{"formula": "Al2O3", "sg": "R3m", "case": "(11-20) surface, 9.1 Å film", "xc": "LDA", "ionization potential [eV]": 6.87}
{"formula": "Hf2S", "sg": "P63/mmc", "case": "(10-10) surface, 5.8 Å film", "xc": "GGA-PBEsol", "density of states within about 0.2 eV of the Fermi level [states/eV per atom]": 1.212}
{"formula": "W₂S₃Se", "sg": "P2/m, no. 10", "case": "two-dimensional (2D) nanosheet, 2-layer slab", "xc": "HSE", "ionization potential [eV]": 5.89}
{"formula": "β-NaFeO2-type magnesium silicon nitride", "case": "neutral native Mg interstitial, 32-atom simulation cell, with respect to the elemental phases", "xc": "GGA-PBEsol", "formation energy [eV]": 7.26}
{"formula": "InAlO₃", "sg": "Imma, no. 74", "xc": "LAK", "remark": "doubtful: it includes the strain energy of another functional's geometry", "formation energy [eV/atom]": -2.57}
{"formula": "PbGe₇", "sg": "Pmm2, no. 25", "case": "neutral Li interstitial, 32-atom host supercell", "xc": "LDA", "density of states within about 0.4 eV of the Fermi level [states/eV per atom]": 0.133}
{"formula": "SnSi₂Ge₃", "sg": "I-4m2, no. 119", "xc": "PET-OMat-S (machine-learned potential)", "elastic constant C44 [GPa]": 48.20}
{"formula": "(11-20) layered alpha-lithium aluminum oxide surface", "case": "8.5-Å-thick slab", "xc": "GGA-PBE", "mean distance to the nearest neighbour [Å]": 1.885, "distance between the film's outermost nuclei [Å]": 7.080, "shortest distance between two atoms [Å]": 1.771}
{"formula": "Cd3SSe2", "sg": "P-3m1", "case": "Al substituting for Cd (next to 6 Se), 1 in 12", "xc": "GGA-PBE", "lattice constant a [Å]": 3.977, "lattice constant c [Å]": 9.739, "mean distance from the doped site to its 6 nearest neighbours [Å]": 2.680, "change in volume per atom [%]": -1.278}
{"formula": "(010) TiPdSi₂ surface", "sg": "Pmn2₁, no. 31", "case": "17.2-Å-thick slab", "xc": "PBE+rVV10L", "work function [eV]": 4.69}
{"formula": "Ruddlesden-Popper Ba2SnO4", "sg": "I4/mmm", "case": "(001) surface, 19.9 Å film", "xc": "GGA-PBEsol", "surface energy [J/m2]": 0.52}
{"formula": "W₄Mo₃", "sg": "I4/mmm, no. 139", "xc": "EAM (force field)", "bulk modulus [GPa]": 292}
{"formula": "Ti₈Si₅Ge₃", "sg": "P2/m, no. 10", "xc": "GGA-PBE", "density of states within about 0.4 eV of the Fermi level [states/eV per atom]": 0.570}
{"formula": "(0001) WCoAl surface", "sg": "P3₁12, no. 151", "case": "8.5-Å-thick slab", "xc": "LDA", "work function [eV]": 4.80}
{"formula": "Mo₃WPt₆Au₆", "sg": "I4mm, no. 107", "xc": "GGA-PBE", "volume [Å³/atom]": 16.7}
{"formula": "epsilon-iron monosilicide", "sg": "P2₁3, no. 198", "xc": "optB88-vdW", "remark": "doubtful: it includes the strain energy of another functional's geometry", "formation energy [eV/atom]": -0.37, "experiment": "formation enthalpy = -19.2 kcal/mol (FeSi type)"}
{"formula": "Cd₄Se₃Te", "sg": "Pmm2, no. 25", "xc": "GGA-PBE", "formation energy [eV/atom]": -0.57}
{"formula": "TiNb₂N₃", "sg": "Cmcm, no. 63", "case": "Hf atom occupying a Nb lattice site (site 1 of 2), doped with 25% hafnium", "xc": "r²SCAN", "density of states within about 0.4 eV of the Fermi level [states/eV per atom]": 0.400}
{"formula": "CdSn₅O₆", "sg": "Pmm2, no. 25", "case": "two-dimensional (2D) nanosheet, 1-layer slab", "xc": "rVV10", "cleavage energy [J/m2]": 0.52}
{"formula": "Hg2MgSeTe2", "sg": "I-4m2", "case": "(100) surface, 9.2 Å film", "xc": "HSE", "electron affinity [eV]": 4.27}
{"formula": "(100) orthorhombic copper germanium selenide surface", "case": "4.0-Å-thick slab", "xc": "r²SCAN", "ionization potential [eV]": 4.90}
{"formula": "GeSi₅N₈", "sg": "Pm, no. 6", "case": "O atom occupying a N lattice site (site 6 of 8), 1 in every 24 substituted", "xc": "MACE-MPA-0 (machine-learned potential)", "substitution energy [eV]": -1.88}
{"formula": "caesium hexafluorobromate", "sg": "R-3, no. 148", "xc": "HSE06@PBE", "calculated band gap [eV]": 5.34}
{"formula": "Hf₂InN₃", "sg": "Immm, no. 71", "xc": "GGA-PBEsol", "formation energy [eV/atom]": -1.08}
{"formula": "Ti2CS", "sg": "P63/mmc", "xc": "r²SCAN", "density of states within about 0.2 eV of the Fermi level [states/eV per atom]": 0.257}
{"formula": "GaB2P3", "sg": "Cmc21", "xc": "GGA-PBE", "formation energy [eV/atom]": -0.24}
{"formula": "A15 Nb₃Pb", "xc": "LAK", "density of states within about 0.4 eV of the Fermi level [states/eV per atom]": 1.044}
{"formula": "BC8 silicon", "case": "neutral N interstitial, 32-atom host supercell", "xc": "r²SCAN", "largest shift of a host atom [Å]": 0.770}
{"formula": "InGaO₃", "sg": "P6₃/mmc, no. 194", "case": "neutral vacancy on the In sublattice, 30-atom simulation cell, with respect to the elemental phases", "xc": "SevenNet-0 (machine-learned potential)", "formation energy [eV]": 7.88}
{"formula": "PtGe2", "case": "(100) film, about 12 Å thick", "xc": "r²SCAN", "density of states within about 0.2 eV of the Fermi level [states/eV per atom]": 0.477}
{"formula": "FeNi₆In", "sg": "P4/mmm, no. 123", "xc": "vdW-DF2", "density of states within about 0.4 eV of the Fermi level [states/eV per atom]": 0.774, "spin polarisation near the Fermi level [%]": -38.02, "largest spin moment on one atom [μB]": 2.744}
{"formula": "zinc germanium nitride", "sg": "R-3m, no. 166", "xc": "GGA-PBEsol", "remark": "doubtful", "static dielectric constant": 58.1}